Calculated properties

With r²SCAN0, we obtain for cubic lutetium magnesium telluride (Lu2MgTe4) (Fd-3m, No. 227) a volume per atom of 33.8 Å3/atom.